First-principles data

Q: What does PBEsol give for In<sub>2</sub>AlGaS<sub>2</sub>TeSe (space group Pm)?
A: The average Ga nearest-neighbor distance is 2.325 Å and the average Al nearest-neighbor distance is 2.268 Å.